Computed values

Task: estimate the PET-OMat-S (machine-learned potential) result for the (100) surface of HfCoAs in Pnma (9.6 Å film).
Answer: γ_surf 1.82 J/m²

Q: What does LDA give for the (101) surface plane of NbRh in P4/mmm (t_film = 6.8 Å) (remark: doubtful: it includes the strain energy of another functional's geometry)?
A: The γ_surf is 2.64 J/m².

Task: estimate the r2SCAN result for the (11-20) surface plane of NaLi2LaP2 in P-3m1 (t_film = 8.6 Å).
Answer: γ_surf 0.91 J/m²

Task: estimate the r2SCAN result for the (100) surface of Ca3Ag2F8 in P2/m (20.0 Å film).
Answer: γ_surf 0.34 J/m²

Q: What does PBEsol give for the (11-20) surface plane of Ga3AlAs3Sb in R3m (t_film = 8.2 Å)?
A: The γ_surf is 0.62 J/m².

Task: estimate the HSE06 result for the (110) surface plane of La3Ag2Zn in P4/mmm (t_film = 5.3 Å) (remark: doubtful: it includes the strain energy of another functional's geometry).
Answer: γ_surf 0.85 J/m²

Task: estimate the PBEsol result for the (010) surface plane of Mg2Ir3Zn3 in Amm2 (t_film = 11.8 Å).
Answer: γ_surf 1.64 J/m²

Task: estimate the r2SCAN result for the (001) surface of Ti6Co5Cu in Immm (18.8 Å film) (remark: doubtful).
Answer: γ_surf 2.24 J/m²

Q: What does HSE06 give for the (11-20) surface of RuNi in P3m1 (6.6 Å film) (remark: doubtful: it includes the strain energy of another functional's geometry)?
A: The γ_surf is 2.90 J/m².

Task: estimate the PBEsol result for the (10-10) surface plane of Sc2Ni3Zn in P6_3/mmc (t_film = 4.3 Å).
Answer: γ_surf 1.84 J/m²

Task: estimate the r²SCAN+SOC result for the (0001) surface plane of Pt3Te8 in R-3 (t_film = 10.8 Å) (remark: doubtful: it includes the strain energy of another functional's geometry).
Answer: γ_surf 0.35 J/m²

Task: estimate the r²SCAN+SOC result for the (100) surface plane of AgAl in P4/mmm (t_film = 7.1 Å) (remark: doubtful: it includes the strain energy of another functional's geometry).
Answer: γ_surf 1.02 J/m²

Q: What does PBEsol give for the (11-20) surface of NaBeP in P63/mmc (9.2 Å film)?
A: The γ_surf is 1.05 J/m².

Q: What does r2SCAN give for the (11-20) surface of Zn3S2Se in P3m1 (3.9 Å film)?
A: The γ_surf is 0.39 J/m².

Task: estimate the PET-OMat-S (machine-learned potential) result for the (11-20) surface of Ti3TaGa2C2 in P3m1 (7.6 Å film).
Answer: γ_surf 2.35 J/m²

Task: estimate the vdW-DF result for the (100) surface plane of CaRh2GaGe in P4/nmm (t_film = 4.1 Å) (remark: doubtful: it includes the strain energy of another functional's geometry).
Answer: γ_surf 1.11 J/m²

Task: estimate the r2SCAN result for the (110) surface plane of Hf3Ru2Ni in P4/mmm (t_film = 11.3 Å).
Answer: γ_surf 2.14 J/m²

Task: estimate the r2SCAN result for the (001) surface of Ti2Rh3 in I4/mmm (22.4 Å film).
Answer: γ_surf 1.72 J/m²

Q: What does PET-OMat-S (machine-learned potential) give for the (100) surface plane of ThPt2 in I4/mmm (t_film = 8.3 Å)?
A: The γ_surf is 1.40 J/m².

Task: estimate the vdW-DF3-opt2 result for the (110) surface plane of HfIr2Zn in Fm-3m (t_film = 6.6 Å) (remark: doubtful: it includes the strain energy of another functional's geometry).
Answer: γ_surf 2.29 J/m²

Task: estimate the HSE06 result for the (010) surface of Sr2Ga2Ge in C2/m (8.4 Å film) (remark: doubtful: it includes the strain energy of another functional's geometry).
Answer: γ_surf 0.74 J/m²

Q: What does optB86b-vdW give for the (110) surface of La3Ru2Cu4 in C2/m (7.8 Å film) (remark: doubtful: it includes the strain energy of another functional's geometry)?
A: The γ_surf is 1.31 J/m².

Q: What does PBEsol give for the (0001) surface of Cu3Zn in P63/mmc (8.4 Å film)?
A: The γ_surf is 1.49 J/m².

Q: What does EAM (force field) give for the (110) surface plane of Au4Al3 in I4/mmm (t_film = 4.9 Å)?
A: The γ_surf is 0.89 J/m².

Q: What does PBEsol give for the (010) surface of Mg2Ir2Al in Immm (8.3 Å film)?
A: The γ_surf is 2.37 J/m².

Task: estimate the LDA result for the (100) surface plane of YCoSi in P4/nmm (t_film = 5.9 Å) (remark: doubtful: it includes the strain energy of another functional's geometry).
Answer: γ_surf 1.94 J/m²

Q: What does rev-vdW-DF2 give for the (010) surface of Hf2Mo3Si4 in P21/c (13.4 Å film) (remark: doubtful: it includes the strain energy of another functional's geometry)?
A: The γ_surf is 2.54 J/m².

Task: estimate the PET-OMAD-S (machine-learned potential) result for the (11-20) surface plane of HgGaSbTe in R3m (t_film = 8.9 Å).
Answer: γ_surf 0.29 J/m²

Q: What does LDA give for the (010) surface plane of MoBiO4 in Pnc2 (t_film = 8.1 Å) (remark: doubtful: it includes the strain energy of another functional's geometry)?
A: The γ_surf is 0.67 J/m².

Task: estimate the PBEsol result for the (100) surface plane of SrMg2InGe in I4mm (t_film = 4.5 Å).
Answer: γ_surf 0.83 J/m²

Task: estimate the PET-OMat-S (machine-learned potential) result for the (010) surface plane of CaAgGe2 in P2_1/m (t_film = 8.5 Å).
Answer: γ_surf 0.64 J/m²

Task: estimate the r2SCAN result for the (100) surface plane of LaFe2AlO6 in Imm2 (t_film = 11.1 Å).
Answer: γ_surf 1.13 J/m²